Within optB88-vdW//rev-vdW-DF2, Ti(CH3)2Cp2 adsorbed on N/Ti-terminated TiN(100) (remark: the same calculation in rev-vdW-DF2 missed its lab check on binding energies) is found to have a harmonic free energy of adsorption at 10 Pa (200 °C) of 0.27 eV, a harmonic free energy of adsorption at 10 Pa (300 °C) of 0.54 eV and a harmonic free energy of adsorption at 10 Pa (400 °C) of 0.80 eV.